DFT results

compound	symmetry	theory	modulus of elasticity in shear [GPa]	E-modulus [GPa]
Ga2BaSe4	I422	r²SCAN+rVV10	20	49
Ti4Pt2N3	P-3m1	DFT-r2SCAN	113	294
W3Ni2Ir3	Amm2	DFT-r2SCAN	152	396
Ti7Mg3NaSiO16	P1	r²SCAN+U	67	176
francium oxide	P-3m1	r²SCAN+rVV10	6	17
MgLi2Na2B4	P-3m1	r²SCAN+rVV10	26	65
Sc2Ba3O5I2	I4/mmm	DFT-r2SCAN	22	54
InAl2AsP2	Cmc21	r²SCAN+rVV10	41	106
BiPbKTeO6	P1	DFT-r2SCAN	29	74
MnCo6Ir2	P-31m	DFT-r2SCAN	89	235
Mo3Zr2C5	P-6m2	DFT (LDA)	209	517
ZrOSe	P213	DFT-r2SCAN	55	145
GaNi2Ge	P2_1	DFT-r2SCAN	54	146
ThSc8La7O24	P1	DFT-r2SCAN	73	189
Y7LaN8	Fm-3m	DFT-r2SCAN	117	284
cubic Zr2C	Fd-3m	DFT-r2SCAN	73	185